SCAN+rVV10 gives Ag in Fm-3m (-1.5% biaxial strain in the (111) plane) a density of states within about 0.2 eV of the Fermi energy of 0.254 states/eV per atom, a Fermi-surface average of vF of 14.75 10⁵ m/s, a Drude plasma energy ħω_p averaged over directions of 9.347 eV, a basal-plane Drude plasma energy ħω_p of 9.379 eV, a free-carrier plasma energy in the c direction of 9.282 eV and a product of resistivity and electron mean free path, averaged over directions of 8.452 10⁻¹⁶ Ω m². When unstrained Ag (Fm-3m) is measured, the plasma energy is 8.88 eV (Drude fit to reflectance), the plasma energy is 9.1 eV (Drude model parameter) and the plasma energy is 9.2 eV (Drude plasma energy).
PET-OMAD-S (machine-learned potential) predicts that GeI2Sr4Te in P2/m, No. 10 (uniaxial strain ε = -1.5% along [100]) has a volume of 36.9 A^3/atom.
r²SCAN+SOC gives MgPtSc in Cmcm, No. 63 a density of states within about 0.2 eV of the Fermi energy of 0.579 states/eV per atom.
HSE06 gives I5In2K3 in C2/m, No. 12 a theoretical density of 3.624 g cm⁻³, an average nearest-neighbor distance of 3.547 angstrom, a unit-cell edge length a of 16.67 angstrom, a unit-cell edge length b of 5.027 angstrom, a unit-cell parameter c of 12.32 angstrom and a conventional unit-cell parameter β of 119.4 deg.
HISS gives CaZr2Ir2 in I4/mmm a volume of 22.3 A^3/atom.
HSE06+BSE gives HfO8Si2Sn in C2/m, No. 12 an index of refraction at 589 nm (excitons included) of 2.003.
r²SCAN+rVV10 predicts that Al2Co2Si in P-3m1, No. 164 has a volume of 12.6 A^3/atom.
DD-PBE0 gives SSe2TeZn4 in Pmm2, No. 25 (+2.4% shear, axes [100] and [010]) a calculated minimum vertical band gap of 2.006 eV.
PBEsol gives F6GaLa in Fm-3m, No. 225 a static relative permittivity of 6.5.
PBEsol predicts that MoSiTi in Ima2, No. 46 has a density of states within about 0.4 eV of the Fermi energy of 0.772 states/eV per atom, a Voigt–Reuss–Hill shear modulus of 112.1 GPa, an aggregate Young's modulus Y (VRH) of 283.7 GPa, a max. Γ phonon freq. (computed cell) of 472.1 1/cm, an enthalpy of mixing ΔH_mix from the I4/mcm end members Ti2Si and Mo2Si of -58.10 meV atom⁻¹ and an isotropic Poisson ratio (VRH) of 0.265.
LDA predicts that O6SiSnZn2 in R3, No. 146 has a me* of 0.26 m0.
PET-MAD-S 1.6 (machine-learned potential) predicts that LaN (lanthanum mononitride) in P63/mmc, No. 194 has an E_form of -1.35 eV atom⁻¹. When LaN (Fm-3m) is measured, the formation enthalpy is -71.5 kcal/mol (298 K).